## beta-Ga2O3 [C2/m], substitutional lithium impurity at the gallium site adjacent to a substitutional lithium impurity at the gallium site, charge 0, on the Ga site with 4 O at 1.84 to 1.87 Å, atom: Li with 4 O at 1.85 to 2.05 Å, part of the defect
HSE06 ΔSCF on r2SCAN geometries results
remark: such values missed their lab check, which had only other elements
core-level Li 1s binding-energy shift (relative to Li on Ga's site at charge -2): 1.29 eV

## sphalerite ZnSe, substitutional indium impurity at the zinc site adjacent to a substitutional lithium impurity at the zinc site, charge 0, atom: Li with 4 Se at 2.45 to 2.49 Å, part of the defect
r2SCAN ΔSCF results
remark: such values missed their lab check, which had only other elements
core-level Li 1s binding-energy shift (relative to Li on Zn's site at charge -1): 0.37 eV
initial-state part of the Li 1s shift (relative to Li on Zn's site at charge -1): 0.37 eV
final-state (screening) part of the Li 1s shift (relative to Li on Zn's site at charge -1): 0.00 eV